{"formula": "WF6 + Si2H6 → W(SiH3)F5 + SiH3F (silylation, gas phase)", "xc": "ωB97X-D3(BJ)", "entropy of reaction at 298 K and 1 bar [J/(mol K)]": 31.7, "ΣZPE(products) − ΣZPE(reactants) [kJ/mol]": 2.3}
{"formula": "amorphous In-Ga-Zn oxide (In:Ga:Zn = 1:4:1)", "case": "O atom (bonded to 2 In and 2 Ga; 3.13 Å from the defect) at interstitial H (charge -1; as a hydroxyl; nearest metals Ga at 2.4 Å, Ga at 2.5 Å, Ga at 2.9 Å, In at 3.1 Å and Ga at 3.3 Å)", "xc": "LAK on r2SCAN geometries", "remark": "such values missed their lab check; a learned potential made the glass; metals trap two of the electrons, and in HSE06 such forms are almost never as stable as charge +1", "C_Q (e²qQ/h) of ¹⁷O [MHz]": 2.51}
{"formula": "Co/Rh(111) (single adatom)", "xc": "DFT-PBEsol", "minimum adatom–Rh distance in the ground-state adsorption geometry [Å]": 2.33, "vertical adatom height in the most favourable adsorption site, referenced to the clean surface's outermost atom [Å]": 1.70, "Bader charge at the preferred adsorption site [e]": 0.31, "size of the adatom's Hirshfeld spin moment at its lowest-energy binding site [Bohr magnetons]": 2.17, "ΔE_hcp-fcc [eV]": -0.084}
{"formula": "polar orthorhombic (Pca21) Hf0.5Zr0.5O2 with Y on 12.5% of the cation sites, Ti on 6.25% of the cation sites and compensating vacancies on 3.12% of the O sites", "case": "stress-free, one quasi-random Hf13Zr13Y4Ti2O62 cell, single domain, axis 1 the long one and 3 along the polarization as counted from fluorite", "xc": "r2SCAN+rVV10", "remark": "not checked against measurements", "stress-form piezoelectric constant (e33) [C/m²]": -0.68, "stress-form piezoelectric constant (e31) [C/m²]": -0.61, "stress-form piezoelectric constant (e32) [C/m²]": -0.69, "stress-form piezoelectric constant (e15) [C/m²]": -0.02, "stress-form piezoelectric constant (e24) [C/m²]": 0.74}
{"formula": "B in place of one Si atom in the top plane of the Si-terminated CoSi2(111) surface", "xc": "RPBE on rescaled rev-vdW-DF2 geometries", "remark": "the same calculation in rev-vdW-DF2 missed its lab check on pure metals; the thin clean slab is slightly more stable with its upper planes slid", "reaction energy of B-for-Si substitution by BH3 gas, with 3/2 H2(g) and solid Si as by-products [eV]": 0.37}
{"formula": "a-SiCN:H with 39 at.% H (modeled as Si36N22C28H54)", "case": "reaction Si-C + H2S → Si-SH + H-C of one molecule with one Si-C bond, for one representative 1.9 Å Si–C bond, attacked Si coordinated by 1 N and 3 C, leaving C by 1 H and 3 Si, at 104°, 110° and 121° to the breaking bond", "xc": "r2SCAN+rVV10", "remark": "the glass is a bond-switching model", "ZPVE contribution to the reactant-complex energy (w.r.t. the infinitely separated molecule and glass) [eV]": 0.12, "ZPE correction to the barrier measured from the separated reactants (free gas and empty glass) [eV]": 0.03, "ΔE_ZPE for the reaction (starting from the free gas and the empty glass) [eV]": 0.14}
{"formula": "aluminum nitride", "case": "substitutional mercury impurity at the aluminum site (Hg_Al), most stable configuration of each charge state", "xc": "DFT (r2SCAN)", "remark": "not checked against measurements", "(0/+1) donor level above the valence band [eV]": 0.21, "pressure coefficient of the (+1/0) transition level relative to the valence band maximum [meV/GPa]": -1, "rate of change with pressure of EC − ET for the (+1/0) level [meV/GPa]": 43}
{"formula": "CHNH* dissociation to CNH* + H* at the (0001) surface of ruthenium", "xc": "rev-vdW-DF2", "stretched C-H bond length in the TS geometry (bond breaking) [Å]": 1.48, "imaginary frequency of the transition state (magnitude, rigid slab) [cm^-1]": 713, "net Bader charge on the adsorbate in the activated complex [e]": -0.57, "E_ZPE(TS) − E_ZPE(IS) [eV]": -0.17}
{"formula": "periodic stack of TiO2 and ZrO2 (101) layers sharing one rutile lattice", "case": "alternating blocks of 2 and 1 cation layers, unstressed cell, P21/c, crystallographic axes of ideal rutile", "xc": "r2SCAN+rVV10", "remark": "not checked against measurements; the rutile cell can't hold a distortion that may lower it", "a [Å]": 4.660, "lattice constant b [Å]": 4.682, "lattice constant c [Å]": 3.062, "volume per f.u. [Å³]": 33.40, "maximum lattice angle deviation from 90° [deg]": 0.3}
{"formula": "pre-reactive complex for the protonolysis reaction SiF4 + N2H4 → SiF3NHNH2 + HF in the gas phase", "case": "multiplicity: singlet", "xc": "ωB97X-D3(BJ)", "relative entropy at 298 K and 1 bar (vs. separated reactants) [J/(mol K)]": -150.3, "total Hirshfeld charge of the reactant 1 fragment [e]": -0.32}
{"formula": "hydroxylated α-Al2O3(0001), with 15.3 bridging OH per nm²", "case": "Al atom (in C4H10AlO; bonded to O and C, and to 2 O of the surface) of the adsorbed product of the step O-H* + AlMe2(OiPr) → O-AlMe(OiPr)* + CH4, coverage 0.73 per nm²", "xc": "HSE06 ΔSCF on r2SCAN+rVV10 geometries", "remark": "not checked against measurements; the product may have lower forms", "shift in aluminum 2p3/2 binding energy from that of aluminum bonded to O and 2 C in dimethylaluminium isopropoxide vapour [eV]": -2.09}
{"formula": "amorphous InGaZnO4 quenched at 3 K/ps", "case": "In atom (bonded to 5 O at 2.11 to 2.18 Å), undefected host, quenched structure no. 3", "xc": "r2SCAN with semicore states", "remark": "such values missed their lab check, which had only other elements; a learned potential made the glass", "¹¹⁵In NMR quadrupolar coupling parameter C_Q [MHz]": 124}
{"formula": "fcc Cu(110) capped with an ordered single layer of H at one atom per primitive surface unit cell", "case": "primitive 2D unit cell of the surface", "xc": "LAK + Boltzmann transport", "remark": "the same calculation in r2SCAN missed its lab check; the layer's order was imposed; the layer has no moiré or disorder to scatter from", "diffuse scattering fraction 1 - p (0 for specular scattering)": 0.539, "direction-averaged (ρ − ρ_bulk)·d per surface of a thick film [μΩ cm nm]": 7.10, "Δρ·d per surface, thick-film limit, I ∥ [1-10] [μΩ cm nm]": 4.97, "Δρ·d per surface, thick-film limit, I ∥ [001] [μΩ cm nm]": 9.23}
{"formula": "H⁺ fragment ion production via e⁻ + SiH3(OAc) → SiH2(OAc) + H⁺ + 2e⁻ in the gas phase", "xc": "B2GP-PLYP-D3(BJ)//ωB97X-D3(BJ)", "remark": "not checked against measurements", "thermochemical onset at 0 K [eV]": 17.47}
{"formula": "amorphous indium zinc oxide with an atomic In:Zn ratio of 1:1", "case": "O atom (bonded to 2 In and 2 Zn; 2.69 Å from the defect) at an O vacancy (charge 0; the missing O was bonded to 4 In; nearest metals In at 1.7 Å, In at 2.2 Å, In at 2.3 Å, In at 2.6 Å and Zn at 3.1 Å)", "xc": "DFT (r2SCAN)", "remark": "not checked against measurements; a learned potential made the glass; includes a lasting rearrangement of the glass; with the core hole its sign may differ", "initial-state ΔBE(O 1s) vs. the O mean in the defect-free film [eV]": 0.51, "change in the atom's initial-state O 1s binding energy on introducing the defect [eV]": 0.09}
{"formula": "clean W(110)", "case": "one impact of a neutral 35 eV Ar atom, incident perpendicular to a 0 K slab, targeted 0.1 Å from the uppermost W atom, undeflected path passing 0.10 Å from a top W atom and 1.48 Å from one 2.1 Å below the top, depths positive below and negative above the uppermost host atom", "xc": "r2SCAN molecular dynamics", "remark": "one trajectory, not a mean", "increase in potential energy at t = 33 fs [eV]": 4.32, "increase in potential energy at t = 40.4 fs [eV]": 3.69, "increase in potential energy at t = 47.6 fs [eV]": 6.99, "increase in potential energy at t = 54.7 fs [eV]": 9.48, "increase in potential energy at t = 99.4 fs [eV]": 12.41, "increase in potential energy at t = 309.4 fs [eV]": 7.94}
{"formula": "phosphorus–iron neutral-atom pair in isolation", "case": "lowest potential curve found, separated-atom asymptote set to zero", "xc": "scalar-relativistic Hartree-Fock", "remark": "not checked against measurements", "interaction energy at a separation of 0.2 Å [eV]": 7483.5, "interaction energy at a separation of 0.25 Å [eV]": 4772.0, "interaction energy at a separation of 0.3 Å [eV]": 3119.4, "interaction energy at a separation of 0.35 Å [eV]": 2115.7, "interaction energy at a separation of 0.4 Å [eV]": 1486.6, "interaction energy at a separation of 0.45 Å [eV]": 1070.8}
{"formula": "Ge(100)-p(2×2) (clean, buckled dimers)", "case": "N atom (in H8NSi3; bonded to 3 Si) of reacted trisilylamine (split into H8NSi3 (on Ge) and H (on Ge)), θ = 0.78 nm⁻²", "xc": "PBEsol ΔSCF on r2SCAN+rVV10 geometries", "remark": "its lab check passed, but had no case like this; other products may be lower", "N 1s binding energy (referenced to the vacuum level of the adsorbate-free surface, calibrated to one measured line) [eV]": 403.02}
{"formula": "Cu2O(100) with 5.6 bridging OH per nm² (a model of copper's native oxide)", "case": "inhibitor layer of butanal (bound by butanal → C4H8O*), 1.43 nm² cell", "xc": "HSE06-D3(BJ)//r2SCAN+rVV10", "remark": "r2SCAN+rVV10 missed its lab check on layers' densities and losses; sensitive to the site; this layer may not form", "mean reaction energy of the molecules added between 0 and 0.7 per nm² [eV]": -0.18, "mean reaction energy of the molecules added between 0.7 and 1.4 per nm² [eV]": -0.41, "mean reaction energy of the molecules added between 1.4 and 2.1 per nm² [eV]": -0.34, "mean reaction energy of the molecules added between 2.1 and 2.8 per nm² [eV]": -0.95, "mean reaction energy of the molecules added between 2.8 and 3.5 per nm² [eV]": -0.43, "mean reaction energy of the molecules added between 3.5 and 4.2 per nm² [eV]": -0.55}
{"formula": "the reaction CH3CH2CH2CH* → CH3CH2CH2C* + H* on Al-terminated Al3Ti(110)", "xc": "harmonic transition-state theory on optB88-vdW//rev-vdW-DF2", "remark": "the same calculation in rev-vdW-DF2 missed its lab check on barriers", "log10(kf/s⁻¹) at 200 °C": 8.5, "log10(kf/s⁻¹) at 300 °C": 9.3, "log10(kf/s⁻¹) at 400 °C": 9.9, "log10 of the reverse rate constant in s⁻¹ at 300 °C, per site at unit coverages": 10.1}
{"formula": "neon–lutetium neutral-atom pair in isolation", "case": "lowest state found, impact parameter b = 0, vs. Ecm", "xc": "scalar-relativistic r2SCAN", "remark": "not checked against measurements", "r_min at 1000 eV [Å]": 0.505, "r_min at 3000 eV [Å]": 0.3463}
{"formula": "tetragonal tungsten disilicide (112) surface", "sg": "I4/mmm", "case": "outer planes as cut: W/Si/Si/W at depths of 0.0/0.7/1.3/2.0 Å, axes: 3.2 × 3.2 × 7.9 Å", "xc": "RPBE//rev-vdW-DF2", "remark": "not checked against measurements", "workfunction [eV]": 3.67, "lab value": "WSi2 (I4/mmm): work function 4.7 eV (approximate mid-value of reported values)"}
{"formula": "Hf0.5Zr0.5O2 + 6.25 at.% Ti (cation basis), orthorhombic Pbca, antipolar", "case": "coherent with the (001) plane of the polar phase at 0% biaxial strain, in its own most stable orientation, one SQS supercell (Hf15Zr15Ti2O64)", "xc": "HSE06 on r2SCAN+rVV10 geometries", "remark": "not checked against measurements", "calculated band gap (counting any defect levels) [eV]": 4.68}
{"formula": "cubic trimolybdenum silicide (111) surface", "sg": "Pm-3n", "case": "outer planes as cut: Si/Mo3/Si/Mo3 at depths of 0.0/0.7/1.4/2.1 Å", "xc": "r2SCAN+rVV10//rev-vdW-DF2", "remark": "not checked against measurements", "surface energy per unit area (at mid-range chemical potentials) [J m⁻²]": 3.23}